{"formula": "rhombohedral Ti₂Au₂C", "sg": "R-3m", "xc": "DFT-PBEsol", "lowest zone-centre optic mode frequency (negative when imaginary) [cm-1]": 55.26}
{"formula": "trigonal Y₂Pt₃PdGa₂", "sg": "P3m1", "xc": "MACE-MPA-0 (machine-learned potential)", "lowest zone-centre optic mode frequency (negative when imaginary) [cm-1]": 56.68}
{"formula": "monoclinic Na₂LiBi₃ZrS₈", "sg": "C2/m", "xc": "PET-OMat-S (machine-learned potential)", "lowest zone-centre optic mode frequency (negative when imaginary) [cm-1]": -62.05}
{"formula": "MgScIn6", "sg": "P4/mmm", "xc": "DFT-PBEsol", "lowest zone-centre optic mode frequency (negative when imaginary) [cm-1]": 55.16}
{"formula": "vacancy-ordered double perovskite Cs2PtCl6", "sg": "Fm-3m", "case": "-0.8% uniaxial strain along [110]", "measured": "unstrained Cs2PtCl6 (cubic I1_1, Fm-3m): refractive index 1.757 (at 589 nm)", "xc": "DFT-PBEsol", "lowest zone-centre optic mode frequency (negative when imaginary) [cm-1]": 49.08, "average high-frequency dielectric constant": 3.258, "orientationally averaged refractive index in the long-wavelength limit": 1.805}
{"formula": "tetragonal FeCu₂Al₄", "sg": "I4/mmm", "xc": "MACE-MPA-0 (machine-learned potential)", "lowest zone-centre optic mode frequency (negative when imaginary) [cm-1]": 102.5}
{"formula": "orthorhombic dibarium stannate (Ba₂SnO₄)", "sg": "Fddd", "xc": "SG4", "lowest zone-centre optic mode frequency (negative when imaginary) [cm-1]": 45.56, "average high-frequency dielectric constant": 3.663, "orientationally averaged refractive index in the long-wavelength limit": 1.914}
{"formula": "SnMoS2Se2", "sg": "Pm", "xc": "rVV10", "lowest zone-centre optic mode frequency (negative when imaginary) [cm-1]": 63.80}